| crystal | space group | case | method | conduction band minimum below the vacuum level [eV] |
|---|---|---|---|---|
| orthorhombic NiFeO(PO4) | Pnma, orthorhombic | (010)-oriented surface, outermost layer half a layer of Ni, subsurface O, from the bulk band edges | HSE | 4.13 |
| cubic HgCd3Se4(110) slab | P-43m, cubic | outermost layer Cd2Se2, subsurface HgCdSe2, from the bulk band edges | HSE | 5.02 |
| SrSe2F10 | C2/c | (40-1) surface, ending in half a plane of F over SeF, F, F, half a plane of F, Sr, 2 F, F, F, SeF, SeF, F, F, 2 F and Sr, from the bulk band edges | HSE | 2.59 |
| orthorhombic BaY2S4(100) slab | Pnma, orthorhombic | outermost layer Ba, subsurface S, from the bulk band edges | HSE | 2.21 |